Simulation summary

- tetragonal Sr₂PdAl₄Si₃ [P-4m2]: r2SCAN meta-GGA DOS at the Fermi level 0.22 per eV per atom
- monoclinic Sc₂Ti [C2/m]: r2SCAN meta-GGA DOS at the Fermi level 0.65 per eV per atom
- TaNbCrMn [P4mm]: r2SCAN meta-GGA DOS at the Fermi level 0.46 per eV per atom
- tetragonal Ca₂AgAu₃Ga₄ [P-4m2]: r2SCAN meta-GGA DOS at the Fermi level 0.39 per eV per atom
- tetragonal Sc₂Ir₄GaSi₃ [P-4m2]: r2SCAN meta-GGA DOS at the Fermi level 0.59 per eV per atom
- tetragonal Y₂TiRh₅B₂ [P4/mbm]: r2SCAN meta-GGA DOS at the Fermi level 0.26 per eV per atom
- orthorhombic Co₃Zn₁₀ [Fmm2]: r2SCAN meta-GGA DOS at the Fermi level 0.31 per eV per atom
- tetragonal Ba₃Np₂N₆ [I4/mmm]: r2SCAN meta-GGA DOS at the Fermi level 0.40 per eV per atom
- Na2B29 [Imm2]: r2SCAN meta-GGA DOS at the Fermi level 0.099 per eV per atom
- rhombohedral Y₂NS [R3m]: r2SCAN meta-GGA DOS at the Fermi level 0.26 per eV per atom
- Y2Ir3PdGa4 [P-4m2]: r2SCAN meta-GGA DOS at the Fermi level 0.46 per eV per atom
- TaHS [P-3m1]: r2SCAN+rVV10 DOS at the Fermi level 0.12 per eV per atom
- tetragonal Rh₃CuIn₄ [I4/mmm]: r2SCAN meta-GGA DOS at the Fermi level 0.42 per eV per atom
- NbFeRh14 [P4/mmm]: r2SCAN meta-GGA DOS at the Fermi level 1.08 per eV per atom
- rock-salt cadmium(II) selenide: r2SCAN meta-GGA DOS at the Fermi level 0.039 per eV per atom
- orthorhombic NiMnS₄ [Imma]: r2SCAN meta-GGA DOS at the Fermi level 0.097 per eV per atom
- Ba4CuAg3 [Pmm2]: r2SCAN meta-GGA DOS at the Fermi level 0.75 per eV per atom
- monoclinic Pt₄Ga₃Ge [Pm]: r2SCAN meta-GGA DOS at the Fermi level 0.31 per eV per atom
- orthorhombic HfMoFe [Imma]: r2SCAN meta-GGA DOS at the Fermi level 0.68 per eV per atom
- orthorhombic Ca₂Pt₃Ga₅ [Ibam]: r2SCAN meta-GGA DOS at the Fermi level 0.31 per eV per atom
- trigonal ordered Sr₀.₅Ca₀.₅AuGe [P-3m1]: r2SCAN meta-GGA DOS at the Fermi level 0.33 per eV per atom
- orthorhombic BaZr₅N₇ [Cmcm]: r2SCAN meta-GGA DOS at the Fermi level 0.15 per eV per atom
- orthorhombic Rh₃Ga [Pmmn]: r2SCAN meta-GGA DOS at the Fermi level 0.80 per eV per atom
- Sr2Co2CP2 [C2/m]: r2SCAN meta-GGA DOS at the Fermi level 0.43 per eV per atom
- Zr3Co2Au3 [P-62m]: r2SCAN meta-GGA DOS at the Fermi level 0.55 per eV per atom
- tetragonal Fe₅ZnAl₂ [I4/mmm]: r2SCAN meta-GGA DOS at the Fermi level 0.79 per eV per atom
- hexagonal Hf₃PtCu₂Zn₃ [P-62m]: r2SCAN meta-GGA DOS at the Fermi level 0.64 per eV per atom
- tetragonal Rh₄PdAl₅ [P4/mmm]: r2SCAN meta-GGA DOS at the Fermi level 0.23 per eV per atom
- tetragonal La₂IrPd₃Si₄ [P-4m2]: r2SCAN meta-GGA DOS at the Fermi level 0.51 per eV per atom
- orthorhombic PuTe₃ [Cmcm]: r2SCAN+rVV10 DOS at the Fermi level 0.40 per eV per atom
- perovskite-type LaRh₃B: r2SCAN meta-GGA DOS at the Fermi level 0.57 per eV per atom
- La6RhP2S3 [C2/m]: r2SCAN+rVV10 DOS at the Fermi level 0.43 per eV per atom